crystal  symmetry  method  result  measured
ZrIn2  I41/amd  r2SCAN+rVV10  crystallographic density Dx 8.13 g/cm³; E_hull (compound itself excluded from the hull) -18 meV atom⁻¹; cohesive energy Ec 4.18 eV/atom; N(EF) 0.30 per eV per atom  -
wurtzite beryllium oxide  P63mc  r2SCAN  crystallographic density Dx 3.03 g/cm³; E_hull (compound itself excluded from the hull) -2964 meV atom⁻¹; cohesive energy Ec 6.30 eV/atom  density = 3.01 g/cm³ (theoretical density), cohesive energy = 1172 kJ/mol (heats of formation)
Cs4NiPdSbP3  Amm2  r2SCAN  crystallographic density Dx 4.54 g/cm³; E_hull (compound itself excluded from the hull) 23 meV atom⁻¹; cohesive energy Ec 3.03 eV/atom  -
Cu3CoAl2O6  P63/mcm  r2SCAN+U  crystallographic density Dx 5.59 g/cm³; E_hull (compound itself excluded from the hull) -3 meV atom⁻¹  -
W4Mo3Te6S8  P-6  r2SCAN+rVV10  crystallographic density Dx 7.18 g/cm³; E_hull (compound itself excluded from the hull) 24 meV atom⁻¹; cohesive energy Ec 4.98 eV/atom  -
Ba2CuMoO6  Cmc21  r2SCAN+U  crystallographic density Dx 6.30 g/cm³; E_hull (compound itself excluded from the hull) 34 meV atom⁻¹  -
TiGeO4  P2/c  r2SCAN  crystallographic density Dx 5.27 g/cm³; E_hull (compound itself excluded from the hull) 30 meV atom⁻¹; cohesive energy Ec 5.86 eV/atom  -
Cs14Rb4O7  P-3  r2SCAN  crystallographic density Dx 3.02 g/cm³; E_hull (compound itself excluded from the hull) 46 meV atom⁻¹; cohesive energy Ec 2.20 eV/atom; N(EF) 0.24 per eV per atom  -
Ti2SiC  P63/mmc  r2SCAN  crystallographic density Dx 4.38 g/cm³; E_hull (compound itself excluded from the hull) 34 meV atom⁻¹; cohesive energy Ec 6.27 eV/atom; N(EF) 0.40 per eV per atom  -
MgBeSiS4  I-4  r2SCAN  crystallographic density Dx 2.25 g/cm³; E_hull (compound itself excluded from the hull) 53 meV atom⁻¹; cohesive energy Ec 4.26 eV/atom  -
Ag2SiTe3  Cc  r2SCAN  crystallographic density Dx 5.71 g/cm³; E_hull (compound itself excluded from the hull) 11 meV atom⁻¹; cohesive energy Ec 2.97 eV/atom  -
BaSr3Mn4O12  R-3m  r2SCAN+U  crystallographic density Dx 6.02 g/cm³; E_hull (compound itself excluded from the hull) 72 meV atom⁻¹  -